Simulation summary

Q: What does hybrid DFT (HSE06) give for MgCd$_{3}$Zn$_{2}$Te$_{4}$S$_{2}$ (space group #8)?
A: The enthalpy of formation is -0.71 eV atom⁻¹.

Q: What does r2SCAN+SOC give for AuAgIn$_{4}$ (space group #123)?
A: The enthalpy of formation is -0.20 eV atom⁻¹.

Q: What does TPSS give for Al$_{5}$PAsSb$_{3}$ (space group #160)?
A: The m$_{h}$* (harmonic average over directions) is 0.244 m_e.

Q: What does vdW-DF-C09 give for the (100) facet of Mg$_{6}$AuZn (space group #139) (9.1 Å thick film) (remark: doubtful: it includes the strain energy of another functional's geometry)?
A: The γ$_{surf}$ is 1.06 J m⁻².

Q: What does r2SCAN-L give for neutral Hf on the vanadium site (Hf$_{\mathrm{V}}$) in Hf$_{2}$Ti$_{2}$VN$_{5}$ (space group #166) (40-atom supercell)?
A: The DOS within ~0.4 eV of E$_{F}$ is 0.443 states/eV per atom.

Q: What does r2SCAN+SOC give for a neutral Ti monovacancy (V$_{\mathrm{Ti}}$) (site 1 of 2) in Ti$_{2}$GaGe$_{3}$ (space group #38) (54-atom supercell)?
A: The DOS within ~0.4 eV of E$_{F}$ is 0.371 states/eV per atom.

Task: estimate the DFT (LDA) result for the (100) surface of Ag3In (space group Pmmn) (9.4 Å film).
Answer: DOS within ~0.2 eV of E$_{F}$ 0.382 states/eV per atom

Q: What does DFT (PBEsol) give for Ge substituting for Sn in SnSi6C (space group P3m1) (1 in 4) (remark: doubtful)?
A: The DOS within ~0.4 eV of E$_{F}$ is 0.148 states/eV per atom.

Q: What does HISS give for Y4AlSe2 (space group Cmcm)?
A: The DOS within ~0.4 eV of E$_{F}$ is 0.530 states/eV per atom.

Q: What does DFT (r2SCAN) give for the (101) surface of Ni5Cu (space group P4/mmm) (7.2 Å film)?
A: The γ$_{surf}$ is 2.34 J m⁻².

Task: estimate the DFT (r2SCAN) result for the (010) facet of InGaS$_{2}$ (space group #11) (7.3 Å thick film).
Answer: γ$_{surf}$ 0.27 J m⁻²

Task: estimate the mTASK result for the (110) facet of half-Heusler LiZnAs (16.6 Å thick film).
Answer: ionization energy 3.96 eV